First-principles data

BaCa3Zn4Ge4 [C2/m, #12], ε = -2.4% along [001], all other strain components zero / DFT-PBEsol / frequency of the lowest Γ-point optical mode (negative values denote imaginary frequencies): 50.83 1/cm
ordered MgS0.2Se0.8 [I4/mmm, #139], biaxial ε_∥ = -0.75%, (001) plane / DFT-r2SCAN / theoretical bandgap energy: 2.62 eV